Task: estimate the DFT (LDA) result for the (010) surface of IrPtSi2 (Pmc21) (12.2 Å film) (remark: doubtful: it includes the strain energy of another functional's geometry).
Answer: surface formation energy 2.7 J m⁻²

Q: What does MACE-MPA-0+D3(BJ) (machine-learned potential) give for a neutral N interstitial in Mg4HfN4 (P-43m) (36-atom cell, from the pure elements)?
A: The defect formation energy is 1.3 eV.

Task: estimate the DFT-PBE result for a (010)-cut slab of TiSi (titanium monosilicide) (≈8 Å thick, Ti → Zr substitution at the outermost Ti sites).
Answer: work function φ 3.3 eV

Task: estimate the GW (G₀W₀@PBEsol) result for trigonal Na2Li2SeS3 (No. 156).
Answer: computed band gap 2.1 eV

Q: What does DFT-PBE give for the point defect Co_Si in monoclinic SiGe (No. 15) (on 1 of 16 sublattice sites)?
A: The computed E_gap (HOMO-LUMO) is 0.000 eV.

Q: What does RPBE give for the point defect Ti_Ga (site 1 of 5) in trigonal Ga5AlAs6 (No. 156) (on 1 of 15 sublattice sites)?
A: The computed largest eigenvalue gap in the neighborhood of the Fermi level is 0.444 eV and the computed E_gap (HOMO-LUMO) is 0.000 eV.

Task: estimate the PBE+D3(BJ) result for the neutral point defect Va_Ge in a sheet of GeSe2 (germanium diselenide) (supercell of 36 atoms).
Answer: ionization potential 5.1 eV

Q: What does DFT (LDA) give for a sheet of PbFBr (P4/nmm) (2 layers)?
A: The ionization potential is 7.3 eV.